DFT results

Q: What does r2SCAN meta-GGA give for HfMnGe [#189]?
A: The energy given off on taking up N2 is 4.50 eV per molecule and the mass that the first step takes up as N2 is 4.6 %.

Task: estimate the r2SCAN meta-GGA result for Mn5FeCo4 [P4/mmm].
Answer: energy given off on taking up N2 2.01 eV per molecule and mass that the first step takes up as N2 5.5 %

Q: What does r2SCAN meta-GGA give for Mn₆Co₅Ge [#65]?
A: The energy given off on taking up N2 is 2.01 eV per molecule and the mass that the first step takes up as N2 is 4.7 %.

Task: estimate the r2SCAN meta-GGA result for YNiIn₂ [#63].
Answer: energy given off on taking up N2 4.91 eV per molecule and mass that the first step takes up as N2 2.2 %